Calculated properties

At the r2SCAN+rVV10 level, Cs<sub>3</sub>Y<sub>6</sub>Sb<sub>2</sub>AsTe<sub>6</sub> (P-31m) shows a ΔE<sub>f</sub> of -1.61 eV per atom.
According to r2SCAN+rVV10, Pt7Te (Fm-3m) has a ΔE<sub>f</sub> of 0.07 eV per atom.
According to r2SCAN, Mn2Al2Si (P4/nmm) has a ΔE<sub>f</sub> of -0.28 eV per atom.
At the r2SCAN level, CsThIr4Ge4 (P4/nmm) shows a ΔE<sub>f</sub> of -0.61 eV per atom.
According to r2SCAN+rVV10, K16Cd8Te15 (P1) has a ΔE<sub>f</sub> of -0.99 eV per atom.
At the r2SCAN+U level, V<sub>2</sub>SiO<sub>4</sub> (Pnma) shows a ΔE<sub>f</sub> of -2.58 eV per atom.
According to r2SCAN, La2ZrV2N6 (I4/mmm) has a ΔE<sub>f</sub> of -1.51 eV per atom.
At the r2SCAN level, Na<sub>3</sub>Dy<sub>4</sub>CuPd<sub>24</sub>O<sub>32</sub> (Imm2) shows a ΔE<sub>f</sub> of -1.23 eV per atom.
According to r2SCAN, Bi2Pt2O7 (Fd-3m) has a ΔE<sub>f</sub> of -0.98 eV per atom.
At the r2SCAN level, BaPbO2 (P3121) shows a ΔE<sub>f</sub> of -1.98 eV per atom.
According to r2SCAN+rVV10, Y<sub>2</sub>ZrO<sub>4</sub>F<sub>2</sub> (P-3m1) has a ΔE<sub>f</sub> of -4.07 eV per atom.
According to r2SCAN+rVV10, SrMgTe<sub>2</sub> (P2<sub>1</sub>/c) has a ΔE<sub>f</sub> of -1.42 eV per atom.
At the r2SCAN level, NaAg<sub>2</sub>O<sub>4</sub> (I4<sub>1</sub>/a) shows a ΔE<sub>f</sub> of -0.34 eV per atom.
At the HSE06+D3 level, BiGaO<sub>3</sub> (R-3) shows a ΔE<sub>f</sub> of -1.53 eV per atom.
According to r2SCAN, TiAl<sub>12</sub> (Cmmm) has a ΔE<sub>f</sub> of -0.12 eV per atom.
At the r2SCAN+rVV10 level, ClKS₆Zn₆ (Pmn2₁, No. 31) shows a ΔE<sub>f</sub> of -1.11 eV per atom.